Calculated properties

an O vacancy with added NH near the interface of amorphous Al2O3 on amorphous InGaZnO4, 2.0 Å into the amorphous Al2O3 from interface 1 by HSE06 hybrid DFT (remark: one site in one model; not checked against measurements) -> binding energy of NH at the defect relative to a free NH radical (positive if bound), same charge +1 before and after 3.84 eV, binding energy of NH at the defect relative to a free NH radical (positive if bound), same charge 0 before and after 5.24 eV